Calculated properties

Calculations on Ba2SrAu6 (space group No. 191) with r2SCAN+SOC (remark: doubtful: it includes the strain energy of another functional's geometry) yield an E_form of -0.8 eV/atom.

Calculations on Mo3VTeSSe6 (space group Pm) with rev-vdW-DF2 yield an E_form of -0.7 eV/atom.

With DFT-HSE06, we obtain for CaMnFeSi2 (space group No. 119) (remark: doubtful: the cell isn't fully relaxed) an E_form of -0.3 eV/atom.

Calculations on Zr3Au2In (space group No. 123) with PET-OMAD-S (machine-learned potential) yield an E_form of -0.5 eV/atom.

With DFT-PBEsol, we obtain for Cd2HfTiO6 (space group No. 146) an E_form of -2.5 eV/atom.

Calculations on As2OSe2 (space group No. 12) with SevenNet-0+D3(BJ) (machine-learned potential) yield an E_form of -0.4 eV/atom.

Calculations on Ga4AlP3Sb2 (space group No. 8) with optPBE-vdW (remark: doubtful: it includes the strain energy of another functional's geometry) yield an E_form of -0.3 eV/atom.

Calculations on RhSn2 (space group No. 225) with vdW-DF3-opt1 (remark: doubtful: it includes the strain energy of another functional's geometry) yield an E_form of -0.4 eV/atom.

With DFT-PBEsol, we obtain for SrPtO3 (space group No. 148) an E_form of -1.5 eV/atom.

With OFR2, we obtain for Sc2Pt2Ga3Al (space group No. 8) (remark: doubtful: it includes the strain energy of another functional's geometry) an E_form of -0.9 eV/atom.

Calculations on LuNiAl2 (space group Cmcm) with r2SCAN+rVV10 yield an E_form of -0.7 eV/atom.

Calculations on Bi6MoO12 (space group No. 148) with DFT-HSE06 yield an E_form of -1.3 eV/atom.

Calculations on Mg3V2O8 (space group No. 64) with DFT (LDA) (remark: doubtful: it includes the strain energy of another functional's geometry) yield an E_form of -2.8 eV/atom.

Calculations on Sc2Mn2CoAl (space group No. 12) with DFT-r2SCAN (remark: doubtful: it includes the strain energy of another functional's geometry) yield an E_form of -0.2 eV/atom.

With r2SCAN+rVV10, we obtain for tetragonal AgTaO3 (remark: doubtful: it includes the strain energy of another functional's geometry) an E_form of -2.3 eV/atom.

Calculations on SrZrPd2 (space group No. 123) with DFT-r2SCAN yield an E_form of -0.6 eV/atom.

Calculations on RbKC2 (space group No. 62) with DFT-HSE06 yield an E_form of 0.2 eV/atom.

Calculations on Mg3Ge2 (space group No. 96) with DFT-HSE06 (remark: doubtful: it includes the strain energy of another functional's geometry) yield an E_form of -0.1 eV/atom.

Calculations on Al3GaTe10 (space group No. 8) with TM (remark: doubtful: it includes the strain energy of another functional's geometry) yield an E_form of -0.3 eV/atom.

With WC, we obtain for V2Pt9Ga (space group P4/mmm) (remark: doubtful: it includes the strain energy of another functional's geometry) an E_form of -0.5 eV/atom.

Calculations on Zr3Nb2N5 (space group C2/m) with DFT-r2SCAN yield an E_form of -1.6 eV/atom.

With DFT-r2SCAN, we obtain for HfAgZn (space group P-62m) an E_form of -0.1 eV/atom.

With r2SCAN+SOC, we obtain for ScAg8Zn2 (space group No. 12) (remark: doubtful: it includes the strain energy of another functional's geometry) an E_form of -0.1 eV/atom.

With DFT (LDA), we obtain for Pd13Te3 (space group No. 227) (remark: doubtful: it includes the strain energy of another functional's geometry) an E_form of -0.1 eV/atom.